Computed values

| Formula | Space group | Functional | Calculated bandgap [eV] |
|---|---|---|---|
| CuInO₃Zn | P3m1, #156 | HSE06+D3(BJ) | 0.00 |